- trigonal tellurium (space group P3121), (0001) biaxial strain, ε = +1.6%: PBE+D3(BJ) (remark: doubtful: the gap is so narrow that the bands may be crossed or inverted) calculated minimum direct energy gap 0.105 eV [expt.: unstrained Te (hexagonal, P3121): band gap = 0.33 eV]
- TaNbO5 (space group Pm), +1.2% biaxial strain in the (001) plane: PET-OMAD-S (machine-learned potential) ΔE vs. the undeformed cell 5.366 meV/atom, average of the two in-plane principal stresses (tension taken as positive) 5.179 GPa
- TiO2 (space group Pnma): GFN1-xTB (tight binding) (remark: doubtful: it relaxed to a cell whose proportions differ from the given one's by over 8%) calculated electronic band gap 2.12 eV [expt.: TiO2 (anatase, I41/amd): band gap = 3.2 eV (bulk value)]
- As2 Ga1 In6 P5 (space group I4mm), (001) biaxial strain, ε = +2.4%: DFT-r2SCAN ΔE vs. the undeformed cell 8.000 meV/atom, average of the two in-plane principal stresses (tension taken as positive) 2.732 GPa
- Ru1 Si2 (space group Fm-3m), fixed CoSi2 cell: optB88-vdW mean density of states in a window of roughly ±0.2 eV centred on EF 0.615 states/eV per atom, mean magnitude of the group velocity on the Fermi surface 6.343 10⁵ m/s
- C2 Hf1 Ta1 (space group R-3m), +1.6% [1-100] uniaxial strain: DFT-PBE mean atomic volume 11.9 Å^3/atom
- wurtzite magnesium oxide: PET-MAD-S 1.6 (machine-learned potential) G_VRH 44.08 GPa, Young's modulus (Voigt–Reuss–Hill average) 117.2 GPa, relative energy (rocksalt phase = 0) 113.6 meV/atom [expt.: MgO (Fm-3m): Young's modulus = 300 GPa (298 K); MgO (periclase, Fm-3m): shear modulus = 130.8 GPa (single crystal, 298 K, Hill average from single-crystal moduli)]
- Pb8 Se7 Te1 (space group C2/m): mBJ calculated minimum direct energy gap 0.892 eV
- TiSi3O8 (space group P3m1), on the lattice of GeSi3O8: DFT-PBE directionally averaged hole effective mass (harmonic mean) 1.498 m₀
- Hg5 S2 Se3 (space group I-4m2): PET-OMat-S (machine-learned potential) (remark: without LO-TO splitting) highest Γ-point phonon frequency 222 cm^-1
- monoclinic LiYO2 (space group P21/c), +1.2% biaxial strain in the (001) plane: GLLB-SC conduction-band effective mass 0.53 m₀
- Mo4 Nb1 P6 Ta1 (space group Cm), (100) biaxial strain, ε = -4.5%: DFT-r2SCAN maximum first-shell Mo–neighbour separation r_max 2.457 Å, lattice strain Δd/d0 of the (100) planes 4.704 %
- Lu2 Y1 (space group R-3m): PET-MAD-S 1.6 (machine-learned potential) bulk modulus K 41 GPa
- Ag1 P1 S3 (space group C2/m): PET-OMat-S (machine-learned potential) formation energy from the elements -0.18 eV per atom
- Ge1 Hf1 O8 Ti2 (space group Pmmm): DFT-PBE (remark: doubtful: it includes the strain energy of another functional's geometry) formation energy from the elements -2.73 eV per atom
- In1 Na1 O1 (space group P4/mmm), (001) biaxial strain, ε = +1.2%: DFT-PBEsol mean density of states in a window of roughly ±0.2 eV centred on EF 0.226 states/eV per atom, mean magnitude of the group velocity on the Fermi surface 5.418 10⁵ m/s, ΔE vs. the undeformed cell 1.210 meV/atom, average of the two in-plane principal stresses (tension taken as positive) 1.069 GPa
- CoPt2Si6 (space group Immm): PET-OMat-S (machine-learned potential) G_VRH 30.38 GPa, Young's modulus (Voigt–Reuss–Hill average) 85.53 GPa, ν_VRH 0.408, aggregate compressional wave velocity VP 5.079 km s⁻¹, aggregate shear-wave velocity VS 2.003 km s⁻¹, Debye temperature (elastic) 273.7 K
- As1 Ga1 In1 Sb1 (space group Pmm2): PET-MAD-S 1.6+D3(BJ) (machine-learned potential) mean atomic volume 28.1 Å^3/atom
- Cu2 Ga1 In1 O4 (space group P-3m1), (10-10) biaxial strain, ε = -1%: PBEsol+U+D3 calculated electronic band gap 0.48 eV
- Cd1 In2 O6 Sn1 (space group P-6m2), fixed CdIn2GeO6 cell: DFT-r2SCAN mean nearest-neighbour distance 2.045 Å, mean distance d_avg of the 5 nearest atoms from the Sn site 1.999 Å
- Mo1 S8 W3 (space group R3m), (0001) biaxial strain, ε = -1.5%: DFT (LDA) mean atomic volume 16.5 Å^3/atom
- Ba1 O6 Pb1 Ti2 (space group I4mm): DFT-PBE (remark: without LO-TO splitting) highest Γ-point phonon frequency 786 cm^-1
- As1 Ca2 Li2 Sb1 (space group Pmm2), uniaxial [100] strain of +2.4%, laterally clamped: DFT-PBE mean density of states in a window of roughly ±0.2 eV centred on EF 0.129 states/eV per atom, ΔE vs. the undeformed cell 2.432 meV/atom, tension-positive uniaxial stress 1.606 GPa
- Mo2 S1 Se3, nanosheet, +1.5% in-plane biaxial strain: DFT-PBEsol mean nearest-neighbour distance 2.462 Å, thickness t measured between outermost atomic centres 3.342 Å, d_min(S–first shell) 2.398 Å, maximum first-shell S–neighbour separation r_max 2.406 Å
- CoC2N2S2, sheet, +1.5% uniaxial strain in its plane, at right angles to a shortest lattice vector: MACE-MPA-0 (machine-learned potential) lowest ω_opt(Γ) (< 0 if imaginary) 154.7 cm^-1
- ZnSn3O4 (space group I4mm), +2% uniaxial strain along [001]: r²SCAN+D3(BJ) directionally averaged hole effective mass (harmonic mean) 1.002 m₀, ΔE vs. the undeformed cell 0.708 meV/atom, tension-positive uniaxial stress 0.651 GPa
- Ca2WMoO8 (space group C2), -1.2% uniaxial strain along [010]: DFT-PBE directionally averaged hole effective mass (harmonic mean) 3.617 m₀, ΔE vs. the undeformed cell 0.321 meV/atom, tension-positive uniaxial stress -0.412 GPa
- Ga1 In1 Se2 (space group P-3m1), under biaxial strain of +2.4% in the (0001) plane, other dimensions fixed: PET-OMAD-S+D3(BJ) (machine-learned potential) (remark: without LO-TO splitting) highest Γ-point phonon frequency 257 cm^-1
- GaAl7As4Sb4 (space group Cm), +3% biaxial strain in the (100) plane: HSE06@PBE calculated minimum direct energy gap 0.881 eV
- Al1 Au1 Se5 Y2 (space group P3m1): LAK mean density of states in a window of roughly ±0.2 eV centred on EF 0.095 states/eV per atom
- As1 P1 Ru2 Ti2 (space group P-6): MACE-MPA-0 (machine-learned potential) formation energy from the elements -0.87 eV per atom
- β-titanium: DFT-PBEsol (remark: doubtful: the cell is unstable against strain in DFT) single-crystal elastic constant C11 100.9 GPa, single-crystal elastic constant C12 119.3 GPa, single-crystal elastic constant C44 38.97 GPa